Simulation summary

* KYIn2Br6 (space group R3): HSE06 hybrid DFT lowest optical phonon at the zone centre (negative if imaginary) 34.75 cm⁻¹
* Cd4HgS5 (space group I-4m2): Stillinger-Weber (force field) lowest optical phonon at the zone centre (negative if imaginary) 58.13 cm⁻¹
* ZrTiS6 (space group Pm), [010], [001] shear strain component = +3.6%: HSE06+D3(BJ) lowest optical phonon at the zone centre (negative if imaginary) 85.58 cm⁻¹
* trigonal silver fulminate (AgNCO) (space group R-3), at 12 GPa: r2SCAN+D3(BJ)-ATM lowest optical phonon at the zone centre (negative if imaginary) -42.59 cm⁻¹, mean electronic relative permittivity 4.517, long-wavelength refractive index (mean over directions) 2.125, birefringence (extraordinary less ordinary index) 0.557
* ZrNiCuSi2 (space group I-4m2): DFT-LDA lowest optical phonon at the zone centre (negative if imaginary) 166.4 cm⁻¹
* PdAuAgSn (space group I-4m2): DFT (PBEsol) lowest optical phonon at the zone centre (negative if imaginary) 87.30 cm⁻¹
* ZrRu2Zn (space group P4/mmm): HSE06 hybrid DFT lowest optical phonon at the zone centre (negative if imaginary) 91.97 cm⁻¹
* Ta8AlGaGe2 (space group P422), -2.4% (001) biaxial strain: r2SCAN meta-GGA lowest optical phonon at the zone centre (negative if imaginary) 93.56 cm⁻¹
* SiS2 (space group P3_221), under 3 GPa: DFT (PBEsol) lowest optical phonon at the zone centre (negative if imaginary) 72.13 cm⁻¹, mean electronic relative permittivity 6.811, long-wavelength refractive index (mean over directions) 2.610, birefringence (extraordinary less ordinary index) 0.181
* In4Al2P3Sb3 (space group P3m1), [11-20] axis strained uniaxially by +1.6%: DFT (PBEsol) lowest optical phonon at the zone centre (negative if imaginary) 25.99 cm⁻¹
* MoCl6 (space group P-31m), at 2 GPa: DFT-LDA lowest optical phonon at the zone centre (negative if imaginary) 100.5 cm⁻¹
* PbSe2 (space group Pa-3), -1.2% biaxial strain in the (111) plane: SevenNet-0 (machine-learned potential) lowest optical phonon at the zone centre (negative if imaginary) 11.08 cm⁻¹